{"formula": "B4Co4Y", "sg": "P42/n", "xc": "r²SCAN", "total magnetic moment per atom [μB/atom]": 0.00}
{"formula": "Ho5In3", "sg": "I4/mcm", "xc": "r²SCAN", "remark": "4f moments left out", "total magnetic moment per atom [μB/atom]": 0.00}
{"formula": "Cl7CsTi2", "sg": "P2/c", "xc": "PBE", "total magnetic moment per atom [μB/atom]": 0.00}
{"formula": "As3Cs3In2Pd", "sg": "P-62m", "xc": "r2SCAN+rVV10", "total magnetic moment per atom [μB/atom]": 0.00}
{"formula": "AsF6Tl", "sg": "R-3m", "xc": "r²SCAN", "total magnetic moment per atom [μB/atom]": 0.00}
{"formula": "BaO3Ti", "sg": "Cmc21", "xc": "r2SCAN+U", "total magnetic moment per atom [μB/atom]": 0.00}
{"formula": "Mn3Ru3BAs2", "sg": "P-62m", "xc": "r²SCAN", "total magnetic moment per atom [μB/atom]": 1.39}
{"formula": "LiCuS", "sg": "Fddd", "xc": "HSE06", "total magnetic moment per atom [μB/atom]": 0.00}
{"formula": "O3Sb2", "sg": "Iba2", "xc": "r²SCAN", "total magnetic moment per atom [μB/atom]": 0.00}
{"formula": "COS", "sg": "R3m", "xc": "r²SCAN", "total magnetic moment per atom [μB/atom]": 0.00}
{"formula": "cubic spinel GeO4Zn2", "xc": "PBE", "total magnetic moment per atom [μB/atom]": 0.00}
{"formula": "TiVCSe", "sg": "Pnma", "xc": "PBE", "total magnetic moment per atom [μB/atom]": 0.00}